First-principles data

We ran ωB97M-V/C-PCM//B3LYP-D4 on the aqueous cleavage of the Zn-O bond of Zn(OH)(H2O)2-OIn(OH)2(H2O) (a cluster model of an oxide of In, Ga, Zn or Sn, such as IGZO or ITO) by H3PO4 (3 further explicit waters, etchant at 1 mol/L, an alternative to the lowest path found, a path on which the metal first binds the new group) (remark: this method missed its lab check; the metal has fewer neighbors than in many solids, so may react far more easily than its film; the metal may hold too few waters; ωB97M-V's barriers on metals are below measured ones; forms with a further bridge, which can be much lower, were left out) and found that its ΔG‡(25 °C, largest rise from reactants or any earlier minimum) is 36.4 kJ/mol.
When the aqueous half-reaction [Sn(C6H4O2)(OH)2(H2O)2] + 2 H⁺ + 2 e⁻ ⇌ [Sn(C6H4O2)(H2O)2] + 2 H2O (ligand, in any protonation state: catecholate) is calculated with r2SCAN-D4/SMD//B3LYP-D4 with no outer waters (remark: the same calculation in ωB97M-V/SMD missed its lab check; the method's mean absolute error on like measurements is 0.26 V), the standard electrode potential vs SHE is 0.22 V.
We ran r2SCAN-D4/SMD//B3LYP-D4 with 12 explicit outer waters on the reaction [Pd(C6H5N3)(H2O)3]²⁺ ⇌ [Pd(C6H4N3)(H2O)3]⁺ + H⁺ in aqueous solution (ligand, in any protonation state: benzotriazole) (remark: the same calculation in ωB97M-V/SMD missed its lab check; the method's mean absolute error on like measurements is 2.6 log units) and found that its pKa value at 25 °C is 2.4.
We ran DFT-HSE06 on Mg_Ga in monoclinic gallium oxide (charge +1, spin 1, on the Ga site with 6 O at a mean 2.00 Å, about C1 symmetry, nucleus: O with 2 Ga at 1.90 Å and 1 Mg at 2.07 Å, 3.0 Å from the atom with the most spin) and found that its oxygen-17 hyperfine interaction tensor eigenvalue closest to zero is 7.67 MHz, its principal component of A(¹⁷O) with the second-largest magnitude is 9.26 MHz, its ¹⁷O HFC principal value A_ii (greatest in magnitude) is -126 MHz and its core contribution to the ¹⁷O Fermi contact term is 38.9 MHz.
When an isolated pair of neutral N and P atoms (lowest electronic state found, spin-unrestricted) is calculated with scalar-relativistic r2SCAN, the ⟨S^2⟩ at 0.35 Å separation is 2.01, the ⟨S^2⟩ at 0.4 Å separation is 2.01, the ⟨S^2⟩ at 0.45 Å separation is 2.01, the ⟨S^2⟩ at 0.5 Å separation is 2.01, the ⟨S^2⟩ at 0.6 Å separation is 2.01 and the ⟨S^2⟩ at 0.7 Å separation is 2.01.
When the gas-phase silylation Nb((CH3)3CN)(N(CH3)2)3 + Si2H6 → Nb((CH3)3CN)(N(CH3)2)2(SiH3) + SiH3N(CH3)2 is calculated with ωB97X-D3(BJ), the S(products) − S(reactants) at 298 K and 1 bar is 46.1 J/(mol K) and the zero-point energy difference (products minus reactants) is 2.8 kJ/mol.
We ran r2SCAN+rVV10 on the 180° (100) wall between ferroelectric domains of Pca21 orthorhombic HfO2 (tetragonal displacement pattern conserved, polar layers translated by 1/2 unit cell, (ε_a, ε_b) = (0%, -3%) perpendicular to P) (remark: not checked against measurements) and found that its theoretical band gap (of a single domain, on the supercell's k-mesh) is 4.92 eV, its theoretical band gap (with the walls, on the supercell's k-mesh) is 4.95 eV, its valence band edge relative to the single-domain value is -0.01 eV and its CBM shift with respect to the single domain is 0.02 eV.
We ran harmonic transition-state theory on optB88-vdW//rev-vdW-DF2 on the reaction TiBr4* + SiCl3* → TiBr3* + SiBrCl3* on Si/Ti-terminated C54-TiSi2(131) (axes a < b < c) (remark: the same calculation in rev-vdW-DF2 missed its lab check on barriers; close to its periodic image, so may depend on the cell's size; further bonds break past the saddle) and found that its log10 of the forward rate coefficient in s⁻¹ per surface site at 200 °C, for unit coverages of the reactants is -2.7, its log10 of the forward rate coefficient in s⁻¹ per surface site at 300 °C, for unit coverages of the reactants is 0.3, its log10 of the forward rate coefficient in s⁻¹ per surface site at 400 °C, for unit coverages of the reactants is 2.3 and its log₁₀(k_−1/s⁻¹), reverse step, per site with θ = 1 for each reacting adsorbate, T = 300 °C is 13.1.